Task: estimate the r²SCAN+SOC result for CB electrons in BiLaO<sub>4</sub> (I4<sub>1</sub>/a).
Answer: Seebeck coefficient at 600 K and a carrier concentration of 1e+18 cm⁻³ -497 uV/K, Seebeck coefficient at 600 K and a carrier concentration of 1e+19 cm⁻³ -302 uV/K, Seebeck coefficient at 600 K and a carrier concentration of 1e+20 cm⁻³ -130 uV/K and Seebeck coefficient at 600 K and a carrier concentration of 1e+21 cm⁻³ -41 uV/K

Q: What does r²SCAN+U give for MgFeGeO4 (Imma) (at 600 K)?
A: The phonon thermal conductivity in the a direction inside one 100 nm grain is 6.0 W m-1 K-1, the grain-interior phonon thermal conductivity parallel to b at 100 nm grain size is 7.2 W m-1 K-1 and the grain-interior phonon thermal conductivity parallel to c at 100 nm grain size is 6.0 W m-1 K-1.

Q: What does r²SCAN+U give for LaNiO<sub>6</sub>RuSr (Pc)?
A: The max. phonon frequency is 716 cm^-1, the zone-center wavenumber ν<sub>LO</sub> of the highest longitudinal mode is 715 cm^-1, the first moment of the normalized phonon density of states is 317 cm^-1, the Debye characteristic temperature from the first moment of the phonon spectrum is 607 K, the width of the largest phonon bandgap is 67 cm^-1 and the energy of zero-point lattice vibrations is 58.9 meV per atom.

Q: What does r²SCAN+rVV10 give for Bi2Sn2Te5 (P-3m1) (at 300 K)?
A: The lattice thermal conductivity (k<sub>L</sub>) is 1.4 W m-1 K-1, the κ<sub>L</sub> (isotopically pure) is 1.5 W m-1 K-1, the lattice thermal conductivity at a grain size of 100 nm is 1.2 W m-1 K-1, the thermal diffusivity due to phonons is 1.2 mm²/s, the heat capacity at constant volume (C<sub>v</sub>) is 1.20 MJ/(m³ K) and the anharmonic phonon line width in % of frequency (heat-capacity-weighted average) is 1.8.

Q: What does r2SCAN give for AlCoCr<sub>4</sub>S<sub>8</sub> (F-43m)?
A: The per-axis rms displacement of Co atoms from equilibrium at 298 K is 0.087 Å, the per-axis rms displacement of Al atoms from equilibrium at 298 K is 0.079 Å, the per-axis rms displacement of Cr atoms from equilibrium at 298 K is 0.075 Å and the per-axis rms displacement of S atoms from equilibrium at 298 K is 0.078 Å.

Q: What does r2SCAN give for GaAlF6 (R-3) (at 300 K)?
A: The phonon frequency at 50% of cumulative κ<sub>lat</sub> (grain size 100 nm) is 114 cm^-1 and the phonon frequency at 90% of cumulative κ<sub>lat</sub> (grain size 100 nm) is 307 cm^-1.

Q: What does r²SCAN+SOC give for electrons in Na2UTe2O10 (C2/m) (remark: The electrons are so heavy that they may hop rather than move in bands, which the calculation assumes)?
A: The Seebeck coefficient at 900 K and a carrier concentration of 1e+18 cm⁻³ is -798 uV/K, the Seebeck coefficient at 900 K and a carrier concentration of 1e+19 cm⁻³ is -600 uV/K, the Seebeck coefficient at 900 K and a carrier concentration of 1e+20 cm⁻³ is -401 uV/K and the Seebeck coefficient at 900 K and a carrier concentration of 1e+21 cm⁻³ is -197 uV/K.

Q: What does r2SCAN give for MgZn2CrN4 (Pmn21) (remark: without LO-TO splitting)?
A: The highest-frequency Γ mode without LO–TO splitting is 854 cm^-1.

Q: What does r2SCAN give for IrMnSiTi (F-43m)?
A: The average phonon frequency of the Ti atoms is 293 cm^-1, the average phonon frequency of the Mn atoms is 254 cm^-1, the average phonon frequency of the Ir atoms is 148 cm^-1 and the average phonon frequency of the Si atoms is 309 cm^-1.

Task: estimate the r2SCAN result for B<sub>6</sub>Ge<sub>2</sub>O<sub>16</sub>Sr<sub>3</sub> (P-1).
Answer: high-frequency dielectric constant ε<sub>∞</sub> 2.92, ionic permittivity 5.48, index of refraction (n) 1.71, double refraction 0.051, optical reflectivity at photon energies below E<sub>g</sub> 0.068 and electronic dipole polarizability 27.5 Å³ per formula unit

Q: What does r2SCAN give for As<sub>3</sub>Ga<sub>4</sub>P (P-43m) (remark: signs depend on the cell's orientation)?
A: The ionic contribution to the electro-optic coefficient r<sub>41</sub> is -0.81 pm/V.

Q: What does r²SCAN+SOC give for holes in Na2GeTeO6 (P-31c) (remark: The holes are so heavy that they may hop rather than move in bands, which the calculation assumes)?
A: The Seebeck coefficient at 900 K and a carrier concentration of 1e+18 cm⁻³ is 952 uV/K, the Seebeck coefficient at 900 K and a carrier concentration of 1e+19 cm⁻³ is 754 uV/K, the Seebeck coefficient at 900 K and a carrier concentration of 1e+20 cm⁻³ is 555 uV/K and the Seebeck coefficient at 900 K and a carrier concentration of 1e+21 cm⁻³ is 357 uV/K.

Task: estimate the r²SCAN+SOC result for CB electrons in Ba<sub>2</sub>O<sub>4</sub>Ti (I4/mmm).
Answer: Seebeck coefficient at 900 K and a carrier concentration of 1e+18 cm⁻³ -642 uV/K, Seebeck coefficient at 900 K and a carrier concentration of 1e+19 cm⁻³ -443 uV/K, Seebeck coefficient at 900 K and a carrier concentration of 1e+20 cm⁻³ -245 uV/K and Seebeck coefficient at 900 K and a carrier concentration of 1e+21 cm⁻³ -66 uV/K

Task: estimate the r²SCAN+U+rVV10 result for NiSO4 (P21/m) (at 600 K).
Answer: ω at 50% κ<sub>ph</sub> accumulation 68 cm^-1 and ω at 90% κ<sub>ph</sub> accumulation 214 cm^-1

Task: estimate the r2SCAN result for Ce<sub>4</sub>O<sub>4</sub>S<sub>3</sub> (Pbam) (absolute temperature 600 K).
Answer: ω at 50% κ<sub>ph</sub> accumulation 48 cm^-1 and ω at 90% κ<sub>ph</sub> accumulation 133 cm^-1

Q: What does r²SCAN+rVV10 give for gamma-Cl<sub>2</sub>Pd (absolute temperature 600 K)?
A: The lattice thermal conductivity (k<sub>L</sub>) is 2.3 W m-1 K-1, the κ<sub>L</sub> (isotopically pure) is 2.3 W m-1 K-1, the lattice thermal conductivity at a grain size of 100 nm is 2.0 W m-1 K-1, the thermal diffusivity due to phonons is 1.2 mm²/s, the heat capacity at constant volume (C<sub>v</sub>) is 1.87 MJ/(m³ K) and the anharmonic phonon line width in % of frequency (heat-capacity-weighted average) is 3.1.

Task: estimate the r2SCAN result for CdS<sub>2</sub>Zn (Cm).
Answer: most intense Raman peak 67 cm^-1, percentage contribution of the strongest mode to the total integrated Raman intensity 21, Raman efficiency of the strongest peak 58 ×10⁻⁹ per cm per sr, total Raman scattering efficiency 280 ×10⁻⁹ per cm per sr and orientationally averaged clamped-ion permittivity 5.50

Q: What does r²SCAN+rVV10 give for AgIn<sub>5</sub>Se<sub>8</sub> (P-42m) (absolute temperature 300 K)?
A: The lattice thermal conductivity (k<sub>L</sub>) is 1.9 W m-1 K-1, the κ<sub>L</sub> (isotopically pure) is 1.9 W m-1 K-1, the lattice thermal conductivity at a grain size of 100 nm is 1.3 W m-1 K-1, the thermal diffusivity due to phonons is 1.3 mm²/s, the heat capacity at constant volume (C<sub>v</sub>) is 1.41 MJ/(m³ K) and the anharmonic phonon line width in % of frequency (heat-capacity-weighted average) is 1.9.

Q: What does r²SCAN+U give for Cr2WF8 (P-1)?
A: The average self-force constant of Cr is 191 N/m, the average self-force constant of W is 586 N/m and the average self-force constant of F is 130 N/m.

Q: What does r2SCAN give for Au<sub>2</sub>BaGeS<sub>4</sub> (C222<sub>1</sub>) (remark: without LO-TO splitting)?
A: The highest-frequency Γ mode without LO–TO splitting is 377 cm^-1.

Task: estimate the r2SCAN result for GeSi3 (P-4m2).
Answer: average self-force constant of Ge 206 N/m and average self-force constant of Si 215 N/m

Q: What does r²SCAN+U give for Bi<sub>2</sub>GaNiO<sub>6</sub> (R3) (absolute temperature 600 K)?
A: The phonon thermal conductivity in the a direction inside one 100 nm grain is 2.0 W m-1 K-1, the grain-interior phonon thermal conductivity parallel to b at 100 nm grain size is 2.0 W m-1 K-1 and the grain-interior phonon thermal conductivity parallel to c at 100 nm grain size is 1.8 W m-1 K-1.

Q: What does r²SCAN+SOC give for NbO<sub>2</sub> (P2<sub>1</sub>/c) (remark: The undoped crystal's own electrons and holes change the coefficient by 10 μV/K or more up to 10¹⁸ per cm³ at 300 K, up to 10²⁰ at 600 K and up to 10²¹ at 900 K, and the second set's often at heavier doping and lower temperature too. Those values, of which some even have their sign reversed, hang on the gap, and on giving electrons and holes the same relaxation time. r2SCAN usually makes a gap too narrow. HSE06 gives these bands a gap of 0.99 eV)?
A: The conductivity-to-relaxation-time ratio (undoped, most conductive direction, 300 K) is 0.012 ×10¹⁸ per Ω m s, the conductivity-to-relaxation-time ratio (undoped, most conductive direction, 600 K) is 0.93 ×10¹⁸ per Ω m s, the conductivity-to-relaxation-time ratio (undoped, most conductive direction, 900 K) is 4.2 ×10¹⁸ per Ω m s, the electrical conductivity divided by relaxation time (undoped, second-best conducting axis, 300 K) is 0.0062 ×10¹⁸ per Ω m s, the electrical conductivity divided by relaxation time (undoped, second-best conducting axis, 600 K) is 0.51 ×10¹⁸ per Ω m s and the electrical conductivity divided by relaxation time (undoped, second-best conducting axis, 900 K) is 2.3 ×10¹⁸ per Ω m s.

Q: What does r2SCAN give for Ga<sub>10</sub>O<sub>20</sub>PdSr<sub>3</sub> (C2/m)?
A: The wavenumber of the most intense infrared band is 541 cm^-1, the integrated IR intensity (strongest peak) is 2480 km/mol, the total integrated IR intensity is 19612 km/mol and the highest longitudinal-optic (LO) polar mode frequency is 849 cm^-1.

Q: What does r²SCAN+rVV10 give for AsBBa<sub>3</sub>S<sub>7</sub> (Pnma)?
A: The root mean square displacement (RMSD) of Ba along the crystallographic a axis at 298 K is 0.117 Å, the square root of the b-axis mean-square displacement of Ba at 298 K is 0.131 Å, the √⟨u_c²⟩ of Ba at 298 K is 0.112 Å, the root mean square displacement (RMSD) of B along the crystallographic a axis at 298 K is 0.109 Å, the square root of the b-axis mean-square displacement of B at 298 K is 0.117 Å and the √⟨u_c²⟩ of B at 298 K is 0.107 Å.

Task: estimate the PBEsol result for B<sub>2</sub>Mn<sub>3</sub> (P4/mbm).
Answer: electron-phonon resistivity at 300 K 44.0 uOhm cm

Task: estimate the r²SCAN+U+rVV10 result for Mn<sub>5</sub>O<sub>12</sub>Sn (C2/m).
Answer: root mean square displacement (RMSD) of O along the crystallographic a axis at 298 K 0.070 Å, square root of the b-axis mean-square displacement of O at 298 K 0.070 Å and √⟨u_c²⟩ of O at 298 K 0.091 Å

Q: What does HSE06+SOC give for CB electrons in CaAl2Si2-type As<sub>2</sub>BaMg<sub>2</sub>?
A: The Seebeck coefficient at 900 K and a carrier concentration of 1e+18 cm⁻³ is -662 uV/K, the Seebeck coefficient at 900 K and a carrier concentration of 1e+19 cm⁻³ is -464 uV/K, the Seebeck coefficient at 900 K and a carrier concentration of 1e+20 cm⁻³ is -270 uV/K and the Seebeck coefficient at 900 K and a carrier concentration of 1e+21 cm⁻³ is -102 uV/K.

Q: What does r²SCAN+U give for CoO<sub>6</sub>SnTe (P-31c) (remark: without LO-TO splitting)?
A: The highest-frequency Γ mode without LO–TO splitting is 698 cm^-1.

Q: What does HSE06 give for the S 2p3/2 core level of Cu<sub>2</sub>S<sub>4</sub>SiZn (Pmn2<sub>1</sub>)?
A: The binding energy relative to the valence band maximum is 161.57 eV.

Q: What does r2SCAN give for Ge<sub>2</sub>K<sub>2</sub>O<sub>7</sub>Zr (C2/c)?
A: The low-frequency dielectric constant is 12.1.

Q: What does HSE06+SOC give for CB electrons in Hf<sub>2</sub>O<sub>9</sub>P<sub>2</sub> (Cmce)?
A: The (S²σ/τ)_max at room temperature is 19 ×10¹⁰ W/(m K² s), the (S²σ/τ)_max at T = 600 K is 28 ×10¹⁰ W/(m K² s) and the (S²σ/τ)_max at T = 900 K is 28 ×10¹⁰ W/(m K² s).